r²SCAN predicts that an O atom (bonded to 3 In and 1 Zn at 2.01 to 2.19 Å) in non-crystalline In–Ga–Zn oxide with [In]:[Ga]:[Zn] = 3:1:2 (pristine, quenched model 5) (remark: such values missed their lab check; a learned potential made the glass; the sign means little, as η is near 1) has a ¹⁷O quadrupolar coupling constant C_Q of 2.27 MHz and a η_Q of 0.95. HSE06 on r²SCAN geometries predicts that an O atom (bonded to 2 Ga and 1 Zn at 1.84 to 1.93 Å) in amorphous InGaZnO4 of low density (5.24 g/cm³) (defect-free, quenched sample 1) (remark: such values missed their lab check; a learned potential made the glass) has a ¹⁷O quadrupolar coupling constant C_Q of 4.84 MHz. HSE06 on r²SCAN geometries gives an O atom (neighbours Ga at 1.83 Å (which has 4 O), Ga at 1.88 Å (4 O), Ga at 1.92 Å (5 O); 2.4 Å from the defect) at an O vacancy (charge 0; the missing O was bonded to 2 In and 2 Ga; nearest metals In at 1.9 Å, Ga at 2.2 Å, In at 2.3 Å, Ga at 2.4 Å and In at 2.9 Å) in non-crystalline In–Ga–Zn oxide with [In]:[Ga]:[Zn] = 3:2:1 (remark: such values missed their lab check; a learned potential made the glass) a ¹⁷O quadrupolar coupling constant C_Q of 5.79 MHz and a η_Q of 0.48. r²SCAN gives an O atom (bonded to 2 In and 2 Ga; 2.98 Å from the defect) at an O vacancy (charge 0; the missing O was bonded to 1 In, 1 Ga and 1 Zn; nearest metals Ga at 1.5 Å, Zn at 1.6 Å, In at 2.1 Å, In at 3.2 Å and In at 3.4 Å) in non-crystalline In–Ga–Zn oxide with [In]:[Ga]:[Zn] = 4:2:3 (remark: such values missed their lab check; a learned potential made the glass; the sign means little, as η is near 1) a ¹⁷O quadrupolar coupling constant C_Q of 2.35 MHz and a η_Q of 0.97. r²SCAN with semicore states predicts that an O atom (bonded to 3 Ga at 1.92 to 2.03 Å) in amorphous Ga2O3 (pristine, quenched model 2) (remark: such values missed their lab check; a learned potential made the glass) has a ¹⁷O quadrupolar coupling constant C_Q of 3.37 MHz. r²SCAN gives an O atom (bonded to 2 In, 1 Ga and 1 Zn at 1.86 to 2.53 Å) in amorphous In-Ga-Zn oxide (In:Ga:Zn = 2:1:1) (defect-free, quenched sample 6) (remark: such values missed their lab check; a learned potential made the glass) a ¹⁷O quadrupolar coupling constant C_Q of -2.40 MHz and a η_Q of 0.30. r²SCAN with semicore states predicts that an O atom (bonded to 3 In and 1 Zn at 2.09 to 2.28 Å) in non-crystalline In–Ga–Zn oxide with [In]:[Ga]:[Zn] = 4:1:1 (pristine, quenched model 4) (remark: such values missed their lab check; a learned potential made the glass) has a ¹⁷O quadrupolar coupling constant C_Q of 1.44 MHz. r²SCAN gives an O atom (bonded to 3 Ga at 1.80 to 1.97 Å) in amorphous gallium zinc oxide with an atomic Ga:Zn ratio of 5:1 (pristine, quenched model 1) (remark: such values missed their lab check; a learned potential made the glass) a ¹⁷O quadrupolar coupling constant C_Q of 3.22 MHz and a η_Q of 0.67. HSE06 on r²SCAN geometries predicts that an O atom (bonded to 1 In and 3 Zn; 3.20 Å from the defect) at an O vacancy holding one H (charge +1; as H on metal; the missing O was bonded to 4 Zn; nearest metals Zn at 1.9 Å, Zn at 2.0 Å, Zn at 2.0 Å, Zn at 2.8 Å and Zn at 3.1 Å) in amorphous indium zinc oxide with an atomic In:Zn ratio of 1:5 (remark: such values missed their lab check; a learned potential made the glass) has a ¹⁷O quadrupolar coupling constant C_Q of 6.45 MHz. r²SCAN predicts that an O atom (bonded to 3 Ga and 1 Zn; to 3 Ga without the defect; 3.91 Å from the defect) at an O vacancy (charge +2; the missing O was bonded to 1 Ga and 3 Zn; nearest metals Ga at 2.1 Å, Zn at 2.4 Å, Zn at 2.4 Å, Zn at 2.6 Å and Zn at 2.9 Å) in amorphous In-Ga-Zn oxide (In:Ga:Zn = 1:3:6) (remark: such values missed their lab check; a learned potential made the glass; includes a lasting rearrangement of the glass) has a ¹⁷O quadrupolar coupling constant C_Q of 2.92 MHz and a η_Q of 0.26. r²SCAN gives an O atom (bonded to 2 In and 2 Zn; 3.57 Å from the defect) at an O vacancy holding one H (charge +1; as H on metal; the missing O was bonded to 1 In and 3 Zn; nearest metals In at 2.0 Å, Zn at 2.1 Å, Zn at 2.2 Å, Zn at 2.7 Å and Zn at 3.2 Å) in non-crystalline In–Ga–Zn oxide with [In]:[Ga]:[Zn] = 3:1:1 (remark: such values missed their lab check; a learned potential made the glass; the sign means little, as η is near 1) a ¹⁷O quadrupolar coupling constant C_Q of -1.50 MHz and a η_Q of 0.92. HSE06 on r²SCAN geometries gives an O atom (bonded to 3 In and 1 Zn; 3.14 Å from the defect) at an O vacancy holding one H (charge +1; as H on metal; the missing O was bonded to 4 In; nearest metals In at 2.2 Å, In at 2.3 Å, In at 2.5 Å, In at 2.7 Å and Zn at 2.9 Å) in amorphous indium zinc oxide with an atomic In:Zn ratio of 5:1 (remark: such values missed their lab check; a learned potential made the glass) a ¹⁷O quadrupolar coupling constant C_Q of 2.58 MHz. LAK on r²SCAN geometries predicts that an O atom (bonded to 1 In and 3 Zn; 3.77 Å from the defect) at interstitial H (charge +1; as a hydroxyl; nearest metals Zn at 2.5 Å, In at 2.6 Å, Ga at 2.7 Å, In at 2.8 Å and Zn at 2.9 Å) in non-crystalline In–Ga–Zn oxide with [In]:[Ga]:[Zn] = 1:1:4 (remark: such values missed their lab check; a learned potential made the glass) has a ¹⁷O quadrupolar coupling constant C_Q of 3.79 MHz. r²SCAN predicts that an O atom (bonded to 3 Zn; 3.48 Å from the defect) at an O vacancy holding two H (charge 0; as two H on metals; the missing O was bonded to 2 In and 2 Zn; nearest metals In at 2.2 Å, In at 2.2 Å, Zn at 2.6 Å, Zn at 3.1 Å and In at 3.7 Å) in non-crystalline In–Ga–Zn oxide with [In]:[Ga]:[Zn] = 2:1:2 (remark: such values missed their lab check; a learned potential made the glass) has a ¹⁷O quadrupolar coupling constant C_Q of 4.62 MHz and a η_Q of 0.48. HSE06 on r²SCAN geometries gives an O atom (bonded to 2 Ga and 1 Zn; 3.11 Å from the defect) at an O vacancy (charge 0; the missing O was bonded to 3 Ga; nearest metals Ga at 1.4 Å, Ga at 1.6 Å, Ga at 3.3 Å, Zn at 3.3 Å and Zn at 3.3 Å) in amorphous In-Ga-Zn oxide (In:Ga:Zn = 1:3:2) (remark: such values missed their lab check; a learned potential made the glass) a ¹⁷O quadrupolar coupling constant C_Q of 4.15 MHz. r²SCAN gives an O atom (neighbours Ga at 1.93 Å (which has 4 O), In at 2.02 Å (5 O), In at 2.09 Å (5 O); 2.4 Å from the defect) at an O vacancy holding two H (charge 0; as two H on metals; the missing O was bonded to 2 In, 1 Ga and 1 Zn; nearest metals Ga at 2.2 Å, Zn at 2.2 Å, In at 2.2 Å, In at 2.3 Å and In at 3.6 Å) in non-crystalline In–Ga–Zn oxide with [In]:[Ga]:[Zn] = 10:1:1 (remark: such values missed their lab check; a learned potential made the glass) a ¹⁷O quadrupolar coupling constant C_Q of 6.25 MHz and a η_Q of 0.28. LAK on r²SCAN geometries predicts that an O atom (bonded to 2 In and 2 Zn; to 2 In and 1 Zn without the defect; 2.79 Å from the defect) at interstitial H (charge -1; as H on metal; nearest metals Ga at 1.6 Å, Zn at 2.5 Å, Ga at 2.7 Å, In at 2.9 Å and In at 3.3 Å) in non-crystalline In–Ga–Zn oxide with [In]:[Ga]:[Zn] = 1:4:1 (remark: such values missed their lab check; a learned potential made the glass; usually not the lowest form at this charge; the sign means little, as η is near 1) has a ¹⁷O quadrupolar coupling constant C_Q of -3.52 MHz. r²SCAN gives an O atom (bonded to 1 In and 2 Ga; to 2 Ga without the defect; 2.44 Å from the defect) at interstitial H (charge -1; as H on metal; nearest metals Ga at 1.8 Å, In at 1.9 Å, In at 2.7 Å, Ga at 2.9 Å and Ga at 3.4 Å) in amorphous indium gallium oxide with an atomic In:Ga ratio of 1:2 (remark: such values missed their lab check; a learned potential made the glass; usually not the lowest form at this charge; the sign means little, as η is near 1) a ¹⁷O quadrupolar coupling constant C_Q of 4.69 MHz and a η_Q of 0.98. LAK on r²SCAN geometries gives an O atom (bonded to 2 Ga and 1 Zn at 1.86 to 1.96 Å) (the higher in coupling of 2 such) in amorphous gallium zinc oxide with an atomic Ga:Zn ratio of 1:1 (pristine, quenched model 1) (remark: such values missed their lab check; a learned potential made the glass) a ¹⁷O quadrupolar coupling constant C_Q of 6.12 MHz. r²SCAN gives an O atom (bonded to 3 In and 1 Zn; 3.12 Å from the defect) at an O vacancy holding one H (charge +1; as H on metal; the missing O was bonded to 2 In and 2 Zn; nearest metals Zn at 1.9 Å, In at 2.1 Å, In at 2.3 Å, Zn at 2.9 Å and Zn at 3.5 Å) in amorphous indium zinc oxide with an atomic In:Zn ratio of 1:2 (remark: such values missed their lab check; a learned potential made the glass) a ¹⁷O quadrupolar coupling constant C_Q of 2.08 MHz and a η_Q of 0.51. LAK on r²SCAN geometries predicts that an O atom (bonded to 3 In and 1 Zn at 1.93 to 2.28 Å) (the lower in coupling of 2 such) in non-crystalline In–Ga–Zn oxide with [In]:[Ga]:[Zn] = 5:1:3 (pristine, quenched model 1) (remark: such values missed their lab check; a learned potential made the glass) has a ¹⁷O quadrupolar coupling constant C_Q of 1.20 MHz. LAK on r²SCAN geometries predicts that an O atom (bonded to 3 In and 2 Zn; to 2 In and 2 Zn without the defect; 3.83 Å from the defect) at an O vacancy (charge +2; the missing O was bonded to 3 In and 1 Zn; nearest metals Zn at 2.1 Å, In at 2.2 Å, In at 2.5 Å, In at 2.7 Å and Zn at 3.4 Å) in amorphous indium zinc oxide with an atomic In:Zn ratio of 1:1 (remark: such values missed their lab check; a learned potential made the glass) has a ¹⁷O quadrupolar coupling constant C_Q of -2.49 MHz. r²SCAN predicts that an O atom (bonded to 2 Ga and 2 Zn; 3.50 Å from the defect) at an O vacancy (charge +2; the missing O was bonded to 1 In, 1 Ga and 2 Zn; nearest metals Zn at 1.8 Å, In at 2.1 Å, Zn at 2.5 Å, Ga at 2.7 Å and Zn at 3.1 Å) in amorphous In-Ga-Zn oxide (In:Ga:Zn = 2:1:3) (remark: such values missed their lab check; a learned potential made the glass; includes a lasting rearrangement of the glass) has a ¹⁷O quadrupolar coupling constant C_Q of 3.03 MHz and a η_Q of 0.82. LAK on r²SCAN geometries gives an O atom (bonded to 1 In, 1 Ga and 1 Zn; to 1 In, 1 Ga and 2 Zn without the defect; 3.61 Å from the defect) at an O vacancy holding one H (charge -1; as H on metal; the missing O was bonded to 1 In, 1 Ga and 1 Zn; nearest metals In at 2.0 Å, Zn at 2.1 Å, Ga at 2.6 Å, Ga at 3.2 Å and Zn at 3.5 Å) in non-crystalline In–Ga–Zn oxide with [In]:[Ga]:[Zn] = 1:2:1 (remark: such values missed their lab check; a learned potential made the glass; metals trap two of the electrons, and in HSE06 such forms are almost never as stable as charge +1; includes a lasting rearrangement of the glass) a ¹⁷O quadrupolar coupling constant C_Q of 2.36 MHz. HSE06 on r²SCAN geometries predicts that an O atom (bonded to 1 In and 2 Ga at 1.84 to 2.09 Å) in amorphous In-Ga-Zn oxide (In:Ga:Zn = 2:2:1) (defect-free, quenched sample 2) (remark: such values missed their lab check; a learned potential made the glass) has a ¹⁷O quadrupolar coupling constant C_Q of 6.35 MHz. LAK on r²SCAN geometries predicts that an O atom (bonded to 1 In and 2 Ga; to 3 Ga without the defect; 2.11 Å from the defect) at an O vacancy holding one H (charge +1; as H on metal; the missing O was bonded to 2 In and 1 Ga; nearest metals In at 1.8 Å, In at 2.0 Å, Ga at 2.8 Å, In at 3.6 Å and Ga at 3.7 Å) in amorphous indium gallium oxide with an atomic In:Ga ratio of 1:1 (remark: such values missed their lab check; a learned potential made the glass; includes a lasting rearrangement of the glass) has a ¹⁷O quadrupolar coupling constant C_Q of 5.16 MHz. HSE06 on r²SCAN geometries predicts that an O atom (bonded to 2 In, 1 Ga and 1 Zn; 3.21 Å from the defect) at an O vacancy holding two H (charge +2; as one H on metal and a hydroxyl; the missing O was bonded to 1 In and 2 Ga; nearest metals Ga at 2.0 Å, In at 2.0 Å, Ga at 2.5 Å, Zn at 3.5 Å and Ga at 3.5 Å) in non-crystalline In–Ga–Zn oxide with [In]:[Ga]:[Zn] = 2:3:1 (remark: such values missed their lab check; a learned potential made the glass) has a ¹⁷O quadrupolar coupling constant C_Q of -3.00 MHz.